Calculated properties

crystal	symmetry	method	result
KCuScCl6	C2	r²SCAN+rVV10	shortest Cu–Cl bond length 2.29 angstrom; shortest Sc–Cl bond length 2.41 angstrom; shortest K–Cl bond length 3.07 angstrom
tetragonal ScCu2Zn9	I41/amd	DFT-r2SCAN	minimum Zn–Zn interatomic distance 2.48 angstrom; shortest Cu–Zn bond length 2.49 angstrom; shortest Sc–Zn bond length 3.14 angstrom
Sc2TaRu5B2	P4/mbm	DFT-r2SCAN	shortest Ru–B bond length 2.21 angstrom; shortest Ta–Ru bond length 2.64 angstrom; shortest Sc–B bond length 2.73 angstrom
MgCo3Ga2	P4/mmm	DFT-r2SCAN	shortest Co–Ga bond length 2.44 angstrom; shortest Mg–Co bond length 2.64 angstrom
CaCu5	R32	DFT-r2SCAN	minimum Cu–Cu interatomic distance 2.44 angstrom; shortest Ca–Cu bond length 2.74 angstrom
NaNi4P3	P4/mmm	DFT-r2SCAN	shortest Ni–P bond length 2.22 angstrom; shortest Na–P bond length 2.90 angstrom
ZrCo4Zn8	I4/mmm	DFT-r2SCAN	minimum Co–Co interatomic distance 2.42 angstrom; shortest Co–Zn bond length 2.46 angstrom; shortest Zr–Zn bond length 2.89 angstrom
tetragonal PaFeAsN	P4/nmm	DFT-r2SCAN	shortest Pa–N bond length 2.28 angstrom; shortest Fe–As bond length 2.49 angstrom
orthorhombic RaY2NiO5	Immm	r²SCAN+U	shortest Ni–O bond length 1.90 angstrom; shortest Y–O bond length 2.26 angstrom; shortest Ra–O bond length 2.91 angstrom
cubic Cu3Zn3Te2O12	I213	r²SCAN+U	shortest Cu–O bond length 1.93 angstrom; shortest Te–O bond length 1.93 angstrom; shortest Zn–O bond length 2.02 angstrom
tetragonal molybdenum borosilicide	I4/mcm	DFT-r2SCAN	minimum B–B interatomic distance 2.04 angstrom; shortest Mo–B bond length 2.32 angstrom; shortest Mo–Si bond length 2.56 angstrom
orthorhombic LaMg2Al	Cmcm	DFT-r2SCAN	minimum Mg–Mg interatomic distance 2.90 angstrom; shortest Mg–Al bond length 2.92 angstrom; shortest La–Al bond length 3.27 angstrom
Na2CaSnAs2	Pmc21	r²SCAN+rVV10	shortest Sn–As bond length 2.69 angstrom; shortest Na–As bond length 2.89 angstrom; shortest Ca–As bond length 2.93 angstrom
Sc3Ga	Immm	DFT-r2SCAN	shortest Sc–Ga bond length 2.84 angstrom
orthorhombic Sr3Pd3Sn	Cmcm	DFT-r2SCAN	shortest Pd–Sn bond length 2.73 angstrom; minimum Pd–Pd interatomic distance 2.75 angstrom; shortest Sr–Pd bond length 3.16 angstrom
rhombohedral Sr8AsP3Cl4	R-3m	r²SCAN+rVV10	shortest Sr–P bond length 2.99 angstrom; shortest Sr–As bond length 3.02 angstrom; shortest Sr–Cl bond length 3.19 angstrom